Q: What does r²SCAN+rVV10 and r²SCAN give for BiSbS3 (Pnma, #62)?
A: The mean longitudinal polar phonon is 26 meV.

Task: estimate the r²SCAN+rVV10 and r²SCAN result for ordered Cd0.75Zn0.25Se (P-43m, #215).
Answer: mean longitudinal polar phonon 26 meV